Computed values

marcasite-type FeSe2 (space group Pnnm), +2.4% uniaxial strain along [010]; DFT-LDA (remark: doubtful); strain-induced change in total energy 8.808 meV per atom; tension-positive uniaxial stress 7.303 GPa
WMoS<sub>2</sub>Se<sub>2</sub> (space group P-6m2, hexagonal), under biaxial strain of -3% in the (0001) plane; PET-OMAD-S+D3(BJ) (machine-learned potential); average volume per atom 16.8 A^3/atom
BaSrRu2O6 (space group P4/mmm), at 3 GPa; GGA-PBEsol; DOS near E<sub>F</sub> (about ±0.2 eV) 0.521 states/eV per atom; spin polarisation in the vicinity of the Fermi level 5.85 %; largest local spin magnetic moment μ<sub>spin</sub> 1.121 μ_B
Ga<sub>5</sub>AlN<sub>6</sub> (space group Cm, monoclinic), under uniaxial strain of -3.6% in the [010] direction, other dimensions fixed; revPBE+D3(BJ); theoretical band-gap energy 2.15 eV
Ba<sub>3</sub>WS<sub>6</sub> (space group Fm-3m, cubic); PET-MAD-S 1.6 (machine-learned potential); average volume per atom 28.9 A^3/atom
MgZn<sub>4</sub>O<sub>8</sub> (space group F-43m, cubic); GGA-PBE; average volume per atom 11.9 A^3/atom
Mo<sub>3</sub>Zr<sub>2</sub>N<sub>5</sub> (space group R-3m, rhombohedral); DFT-LDA; DOS near E<sub>F</sub> (about ±0.2 eV) 0.489 states/eV per atom
Sc<sub>4</sub>In<sub>3</sub>N<sub>7</sub> (space group R-3m, rhombohedral), under biaxial strain of -2% in the (0001) plane; GGA-PBE; average volume per atom 11.7 A^3/atom
ordered In<sub>0.5</sub>Al<sub>1.5</sub>O<sub>3</sub> (space group R-3, rhombohedral); r²SCAN; min. optical phonon freq. at Γ (imag. as negative) 131.9 cm⁻¹; mean clamped-ion dielectric constant 3.254; static refractive index n(0) averaged over directions 1.804; birefringence n<sub>∥</sub> − n<sub>⊥</sub> relative to the optic axis -0.098
AlB<sub>3</sub>N<sub>2</sub>P<sub>2</sub> (space group Imm2, orthorhombic); DFT-LDA; theoretical band-gap energy 1.07 eV
AuBiIn (space group F-43m, cubic); r²SCAN; DOS near E<sub>F</sub> (about ±0.2 eV) 0.563 states/eV per atom
ilmenite zinc tin trioxide; SevenNet-0 (machine-learned potential); enthalpy of formation -1.55 eV atom⁻¹